crystal; system; functional; remark; infrared intensity (per cell, field normal to the surface) [km/mol]
Si(110) with a full monolayer of H in on-top sites; "band of the rock of CH3 bonded to Si (mixed with the antisymmetric Si-C stretch of CH3 bonded to Si; the 2nd highest in wavenumber of 3 such; 2 modes per cell) at the reacting site after the step Si-H* + SiMe3(NMe2) → Si-SiMe3* + HNMe2, cell area 1.3 nm²"; r2SCAN+rVV10; "not checked against measurements; this method's intensities are noisy on Si and Ge, and weak ones by twofold or more; the product may have lower forms"; 0.0
a-SiO₂ (4.1 OH/nm²); "band of the bend of OH bonded to Si (the 3rd highest in wavenumber of 3 such; one mode per cell) at the reacting site after the step O-H* + Hf(NEtMe)4 → O-Hf(NEtMe)3* + HNEtMe, cell area 1.5 nm²"; r2SCAN+rVV10; "not checked against measurements; one small patch, and a learned potential made the glass; the product may have lower forms"; 3.7
β-Si₃N₄(0001) (NH₂: 6.0 nm⁻², NH: 6.0 nm⁻²); band of the antisymmetric C-H stretch of CH3 bonded to N (2 modes per cell) at the reacting site after the step N-H* + SiMe2(NMe2)2 → N-SiMe2(NMe2)* + HNMe2, cell area 1.5 nm²; r2SCAN+rVV10; "not checked against measurements; the product may have lower forms"; 5.5
GaN(0001) with a full mixed monolayer on the first-layer Ga atoms (75% OH, 25% H₂O); "band of the torsion of OH2 bonded to Ga (mixed with the torsion of OH bonded to Ga; the 3rd highest in wavenumber of 3 such; one mode per cell), cell area 1.0 nm²"; DFT-PBEsol; "not checked against measurements; the slab has an unscreened polarization field"; 0.4
AlN(10-10) passivated with one NH₂ group on every outermost Al and one H atom on every outermost N; "band of the bend of NH bonded to three Al (the highest in wavenumber of 4 such; one mode per cell) at the reacting site after the step N-H* + SiMe3(NMe2) → N-SiMe3* + HNMe2, cell area 0.9 nm²"; r2SCAN+rVV10; "not checked against measurements; the product may have lower forms"; 0.0
bare α-Al2O3(0001); "band of the symmetric Si-C stretch of CH3 bonded to Si (mixed with the motion of the slab's own bonds; one mode per cell) at the reacting site after the step SiMe3(NMe2) → SiMe3* + NMe2*, 1.4 nm² cell"; rev-vdW-DF2; "not checked against measurements; the product may have lower forms"; 2.7
HfO₂(-111) (monoclinic, hydroxylated, terminal OH 2.3/nm², bridging OH 2.3/nm²); "band of the bend of OH bonded to two Hf (the highest in wavenumber of 5 such; one mode per cell) at the reacting site after the step O-H* + HfCl4 → O-HfCl3* + HCl, cell area 1.3 nm²"; DFT-PBEsol; "not checked against measurements; the product may have lower forms"; 0.4